First-principles data

According to hybrid DFT (HSE06), Ag3 K2 Rb1 Sb2 [R-3m, #166] has a formation energy of -0.42 eV/atom.
At the DFT (r2SCAN) level, As1 Pd1 Se1 [P213, #198] shows a formation energy of -0.38 eV/atom.